| formula | symmetry | system | functional | remark | result | lab value |
|---|---|---|---|---|---|---|
| CaCr3Mn4O12 | Im-3 | - | PBE+U | - | largest on-site spin moment 3.830 μ_B | - |
| InGaAlP3 | P3m1 | - | GFN1-xTB (tight binding) | - | minimum optical phonon frequency ω_min at the Γ point (imaginary modes negative) 50.19 cm^-1 | - |
| C15b MgCu4Sn | - | at 4 GPa | DFT-PBE | - | mean atomic volume 14.3 Å3/atom | - |
| TiGaAl | I41md | +2% uniaxial strain along [001] | DFT-PBEsol | - | electronic DOS in a window of about ±0.4 eV centered on the Fermi energy 0.443 states/eV per atom; strain energy E_s 3.412 meV per atom; axial stress under uniaxial loading (tensile positive) 3.786 GPa | - |
| Ba2SrTi3O9 | Cmmm | at 20 GPa | PW91 | - | mean atomic volume 11.6 Å3/atom | - |
| VHfSe2S2 | P3m1 | - | DFT (LDA) | - | total magnetic moment per atom 0.17 Bohr magnetons per atom | - |
| Mn2CoAgSb2 | R3m | - | DFT-PBE | - | length of lattice vector a 4.294 Å; cell length c 21.58 Å; density ρ 7.520 g/cm³; average nearest-neighbor distance ⟨d_NN⟩ 2.538 Å; shortest bond length from Ag to its first coordination sphere 2.706 Å; distance from Ag to its farthest first-shell neighbor 2.859 Å | - |
| CrNbO4 (chromium niobate) | Pmn2_1 | - | DFT-r2SCAN | doubtful: it includes the strain energy of another functional's geometry | formation energy per atom -2.54 eV/atom | - |
| Cu4InGa3O8 | P-3m1 | (10-10)-plane biaxial strain: -1% | optB88-vdW | doubtful | hole conductivity effective mass (directional harmonic mean) 1.810 m_e | - |
| ilmenite-type lithium tantalate | - | - | DFT-PBE | - | length of lattice vector a 5.246 Å; cell length c 14.45 Å; density ρ 6.824 g/cm³; average nearest-neighbor distance ⟨d_NN⟩ 1.965 Å; shortest bond length from Li to its first coordination sphere 2.162 Å; distance from Li to its farthest first-shell neighbor 2.309 Å | LiTaO3 (3m, R3c): density = 7.45 g/cm³ (single crystal) |
| GeSiO4 | P321 | P321 chemical order, 62% hetero-pairs | DFT-PBEsol | - | mean atomic volume 16.7 Å3/atom | - |
| SbFeO3 | R3m | - | DFT (LDA) | - | minimum optical phonon frequency ω_min at the Γ point (imaginary modes negative) 146.3 cm^-1 | - |
| GeAsSbSe4 | R3m | - | PBE+D3(BJ) | - | mean atomic volume 22.7 Å3/atom | - |
| YInTaNbO8 | P2 | - | MACE-MPA-0 (machine-learned potential) | - | formation energy per atom -2.88 eV/atom | - |
| WTiO4 | Cmmm | uniaxial strain ε = +2.25% along [001] | MS2 | - | electronic DOS g(E_F) 0.590 states/eV per atom | - |
| Sn5S9Se | - | sheet, +3% biaxial strain in its plane | DFT-r2SCAN | doubtful | electron affinity (EA) 5.34 eV | - |